First-principles data

SnNi2Ti2Si (Pmn21, orthorhombic) was studied in PBE, where its density of states within about 0.4 eV of the Fermi level equals 0.665 states/eV per atom.
Within r2SCAN, neutral O at an interstitial site (O_{i}) in Hf3CN2 (I4/mmm, tetragonal) (supercell of 30 atoms) is found to have a density of states within about 0.4 eV of the Fermi level of 0.196 states/eV per atom.
Sn2GeGa5 (P3m1, trigonal) was studied in PBEsol, where its density of states within about 0.4 eV of the Fermi level equals 0.442 states/eV per atom.
Se substituting for P in Ga2Al2N3P (P3m1) (1 in 4) was studied in PBEsol, where its density of states within about 0.4 eV of the Fermi level equals 0.089 states/eV per atom.
A neutral In-on-Ni antisite in Ni2MnIn (Fm-3m) (32-atom cell) was studied in PBE, where its density of states within about 0.4 eV of the Fermi level equals 0.655 states/eV per atom, its spin polarisation near the Fermi level equals -29.88 %, its net spin moment of the cell equals 33.43 μB and its largest spin moment on one atom equals 3.576 μB.
S substituting for Br (site 1 of 2) in Ru2Cl3Br3 (Amm2) (8.33% S) was studied in rVV10 (remark: doubtful: the average over energy may be far from the value at the Fermi level itself, and can even change the other way), where its density of states within about 0.4 eV of the Fermi level equals 0.637 states/eV per atom.
Within r2SCAN+D3(BJ)-ATM, a neutral vacant Zr site (VZr) (site 1 of 4) in Zr7HfN8 (C2/m, monoclinic) (supercell of 32 atoms) is found to have a density of states within about 0.4 eV of the Fermi level of 0.264 states/eV per atom.
Within PBE, a neutral vacant Ag site (VAg) in Au7Ag (Fm-3m, cubic) (supercell of 32 atoms) is found to have a density of states within about 0.4 eV of the Fermi level of 0.290 states/eV per atom.
N on the C site (NC) in Hf2CO (R-3m, rhombohedral) (with 14.3% nitrogen) was studied in PBEsol, where its density of states within about 0.4 eV of the Fermi level equals 0.280 states/eV per atom.
Within PBE, Zr3HfCN3 (Amm2, orthorhombic) is found to have a density of states within about 0.4 eV of the Fermi level of 0.272 states/eV per atom.
Within PBE, Al2AgPd4Li (R-3m, rhombohedral) (remark: doubtful) is found to have a density of states within about 0.4 eV of the Fermi level of 0.373 states/eV per atom.
Within PBEsol, PbCdNi2 (P-6m2, hexagonal) is found to have a density of states within about 0.4 eV of the Fermi level of 0.575 states/eV per atom.
MoW3Te8 (Pm, monoclinic) was studied in PBEsol, where its density of states within about 0.4 eV of the Fermi level equals 0.318 states/eV per atom.
Te on the As site (TeAs) in Mg2AsH (P4/mmm, tetragonal) (1 of 8 replaced) was studied in PBEsol, where its density of states within about 0.4 eV of the Fermi level equals 0.066 states/eV per atom.
B1 ScS was studied in PBEsol, where its density of states within about 0.4 eV of the Fermi level equals 0.522 states/eV per atom.
Within PBE, neutral B at an interstitial site (B_{i}) in cubic Laves phase Rh2Y (supercell of 24 atoms) is found to have a density of states within about 0.4 eV of the Fermi level of 0.705 states/eV per atom.
Within LDA, Ti3Se4Te2 (P-3m1, trigonal) is found to have a density of states within about 0.4 eV of the Fermi level of 0.416 states/eV per atom.
Within PBE, La on the Ba site (LaBa) in Pd2BaP2 (P4/mmm, tetragonal) (with 12.5% lanthanum) is found to have a density of states within about 0.4 eV of the Fermi level of 0.355 states/eV per atom.
Bi on the Nb site (BiNb) in a sheet of NbSSe (with 25% bismuth) was studied in r2SCAN, where its density of states within about 0.4 eV of the Fermi level equals 0.297 states/eV per atom.
Within r2SCAN, a neutral Si vacancy (next to 3 Mo, 2 Si and 4 Ti) in TiMoSi2 (Pmn21) (32-atom cell) is found to have a density of states within about 0.4 eV of the Fermi level of 0.596 states/eV per atom.
Neutral Li at an interstitial site (Li_{i}) in W3NbS8 (Pmm2, orthorhombic) (supercell of 24 atoms) was studied in r2SCAN+D3(BJ), where its density of states within about 0.4 eV of the Fermi level equals 0.126 states/eV per atom.
MoTaGe2Si2 (I41md, tetragonal) was studied in AM05, where its density of states within about 0.4 eV of the Fermi level equals 0.301 states/eV per atom.
Within rev-vdW-DF2, Pt3NaB (P6/mmm, hexagonal) is found to have a density of states within about 0.4 eV of the Fermi level of 0.292 states/eV per atom.
Within PBEsol, neutral H at an interstitial site (H_{i}) in TiGeSi (Fdd2, orthorhombic) (supercell of 36 atoms) is found to have a density of states within about 0.4 eV of the Fermi level of 0.331 states/eV per atom.